Q: What does r2SCAN+rVV10 give for Au/TiN(111) (Ti-terminated, clean), single adatom (before reaction with the surface) (remark: this method missed its lab check; the slab's magnetism may be an artefact)?
A: The energy gain on adsorption of an isolated atom, E(slab) + E(free atom) − E(adatom/slab) is 4.54 eV.

Q: What does GGA-PBEsol give for a lone Mo atom adsorbed on H-covered Si(100)-2×1 (two H per dimer, one on each Si atom) (allowing chemical reaction with the surface) (remark: the same calculation in r2SCAN+rVV10 missed its lab check; an atom lies within the surface; it reacts with the surface, and a lower structure may well be missing)?
A: The energy gain on adsorption of an isolated atom, E(slab) + E(free atom) − E(adatom/slab) is 4.08 eV.